ωB97X-D3(BJ) run on the gas-phase ligand exchange PtCl2(CO)2 + SiH(CH3)3 → PtHCl(CO)2 + SiCl(CH3)3 finished: new Pt–H bond length in the first product = 1.58 angstrom, Mayer's bond order for the new platinum-hydrogen bond in the first-listed product = 0.85, net atomic charge of Pt in the first product by Hirshfeld partitioning = 0.22 e, new Si–Cl bond length in the second product = 2.08 angstrom, Mayer bond order of the new Si-Cl bond in the second product = 1.09, Hirshfeld charge on Si in the second product = 0.39 e
ωB97X-D3(BJ) run on gaseous PtHMe3⁺, doublet, cation of: hydridotrimethylplatinum finished: distance from central Pt to ligand H = 1.510 angstrom, center-to-ligand d_min(Pt–C) = 2.015 angstrom, maximum centre-to-ligand Pt–C distance = 2.138 angstrom, smallest angle subtended at platinum by two bonded carbon atoms = 92 degrees, widest angle at platinum between two Pt–C bonds = 137 degrees, min ∠C-Pt-H = 91 degrees
ωB97X-D3(BJ) run on gaseous PtHMe3, name: hydridotrimethylplatinum finished: distance from central Pt to ligand H = 1.639 angstrom, center-to-ligand d_min(Pt–C) = 1.992 angstrom, maximum centre-to-ligand Pt–C distance = 2.109 angstrom, smallest angle subtended at platinum by two bonded carbon atoms = 95 degrees, widest angle at platinum between two Pt–C bonds = 98 degrees, min ∠C-Pt-H = 87 degrees
ωB97X-D3(BJ) run on the gas-phase ligand exchange PtCl2(CO)2 + AlH(CH3)2 → PtHCl(CO)2 + Al(CH3)2Cl finished: new Pt–H bond length in the first product = 1.58 angstrom, Mayer's bond order for the new platinum-hydrogen bond in the first-listed product = 0.85, net atomic charge of Pt in the first product by Hirshfeld partitioning = 0.22 e, new Al–Cl bond length in the second product = 2.11 angstrom, Mayer bond order of the new Al-Cl bond in the second product = 1.14, Hirshfeld charge on Al in the second product = 0.58 e